Simulation summary

Q: What does HISS give for an unsaturated bond on a Si atom bonded to three C atoms, close to the interface of SiO₂ on the polar faces of 4H-SiC, model 3 (0.6 Å into the 4H-SiC from interface 1, the Si face, (0001), of 4H-SiC against SiO2, total charge 0, reaction: Si• + HCl → Si-Cl + H) (remark: one path at one site in one model; the released atom ends up bonded, not free; not checked against measurements)?
A: The energy of the initial state with respect to the neutral dangling bond plus free HCl is 0.34 eV, the apparent reaction barrier measured from the isolated neutral dangling bond and gaseous HCl is 0.97 eV and the final-state energy on the reaction path, measured from the unreacted neutral dangling bond and isolated HCl is -2.33 eV.

Task: estimate the hybrid DFT (HSE06) result for a near-interface Ga dangling bond with three N back-bonds at SiO₂ on both polar faces of Al₀.₂₅Ga₀.₇₅N (0.6 Å into the Al0.25Ga0.75N from interface 1, the metal face, (0001), of Al0.25Ga0.75N against SiO2, total charge 0, reaction: among the atoms of Ga• + HCl, a step that breaks Ga-Cl, Ga-H, Ga-O and Cl-H and forms Al-Cl and O-H) (remark: one path at one site in one model; not checked against measurements).
Answer: energy of the initial state with respect to the neutral dangling bond plus free HCl -0.08 eV and final-state energy on the reaction path, measured from the unreacted neutral dangling bond and isolated HCl -1.08 eV